{"formula": "PdSe2", "sg": "Pbca", "xc": "PET-MAD-S 1.6 (machine-learned potential)", "remark": "doubtful: it includes the strain energy of another functional's geometry", "E − E_pyrite [meV atom⁻¹]": -0.010}
{"formula": "Se2Zn", "sg": "P63/mmc", "xc": "LDA (VWN)", "remark": "doubtful: it includes the strain energy of another functional's geometry", "E − E_pyrite [meV atom⁻¹]": 278.5}